DFT results

heterobilayer with ZrS2 on top of polar CuInP2Se6, √3×√3 on 1×1 coincidence cells with 30° rotation, polar layer strained, dipole flipped from away from ZrS2 to toward it by optB86b-vdW (remark: not checked against measurements; rough, as the gap is nearly or fully closed; sensitive to the choice of valence shells) -> change in energy -0.44 meV/Å²
monolayer ZrS2 on a polar monolayer of CuGaP2Se6, √3×√3 on 1×1 cells, rotated by 30°, the polar layer strained to fit, as the polar layer's dipole switches from away from ZrS2 to toward it by r2SCAN+rVV10 (remark: not checked against measurements) -> change in energy -1.19 meV/Å², change in the electrostatic potential step (vacuum above minus below) 0.668 V, change in the valence band offset (ZrS2's edge minus the polar layer's) -0.296 eV, change in the conduction band offset (ZrS2's edge minus the polar layer's) -0.332 eV, change in the mean electrostatic potential at ZrS2's atoms relative to the polar layer's 0.320 V